First-principles data

r2SCAN shifted to the HSE06 gap run on K4ZnW3O12 [P-1, no. 2] finished: onset of direct absorption at 1 per μm = 6.18 eV, calculated onset above band gap = 0.06 eV, onset of direct absorption at 10 per μm = 6.43 eV, direct absorption at 589 nm = 0.00 per μm, efficiency of an ideal solar cell 0.5 μm thick by direct absorption = 0.0 %
r2SCAN run on TaZn5 [Cmmm, no. 65] (remark: metallic, and in good metals electrons carry most of the heat) finished: bulk over shear modulus = 1.95, longitudinal sound speed = 4.63 km/s, transverse sound speed = 2.56 km/s, mean sound speed = 2.85 km/s, Debye temperature = 347 K, minimum lattice thermal conductivity = 0.91 W/(m K)
r2SCAN run on YMg2Pd [Cmcm] (remark: metallic, and in good metals electrons carry most of the heat) finished: bulk over shear modulus = 2.29, longitudinal sound speed = 4.70 km/s, transverse sound speed = 2.47 km/s, mean sound speed = 2.76 km/s, Debye temperature = 293 K, minimum lattice thermal conductivity = 0.68 W/(m K)
r2SCAN run on Mg3Ag3Sn [P6_3/m, no. 176] finished: width of hyperbolic range = 0.00 eV, mean interband ε2 from 800 to 2500 nm = 58
r2SCAN with spin–orbit coupling run on ScSeAt [Pmmn, no. 59] finished: valence spin splitting = 0.00 meV, valence spin splitting coefficient α = 0.00 eV Å, conduction spin splitting = 0.00 meV, conduction spin splitting coefficient α = 0.00 eV Å
r2SCAN run on NiAs-type platinum monobismuthide finished: interband ε2 (3 eV) = 11, interband ε2 (5 eV) = 7.1
r2SCAN run on Hf3Rh4Si4 [Immm, no. 71] finished: mean Bader basin volume (Hf) = 13.3 Å³, mean Bader basin volume (Rh) = 18.0 Å³, mean Bader basin volume (Si) = 14.3 Å³
r2SCAN run on LaYRhPt [Amm2, no. 38] finished: interband ε2 (0.5 eV) = 25, interband ε2 (0.75 eV) = 25, interband ε2 (1 eV) = 34, interband ε2 (1.25 eV) = 28, interband ε2 (1.5 eV) = 23, interband ε2 (2 eV) = 20